DFT results

| Formula | Space group | Method | Formation energy [eV per atom] |
|---|---|---|---|
| La3Sc5 | Cmmm | r2SCAN | 0.1 |